Computed values

When CaLaO2 (calcium lanthanum oxide) [#166] is calculated with r²SCANh, the magnetic moment is 0.00 Bohr magnetons per atom.